WNbMo4 in P-3m1 | GGA-PBEsol | softest optical mode frequency at q = 0 (negative if unstable): 166.3 cm^-1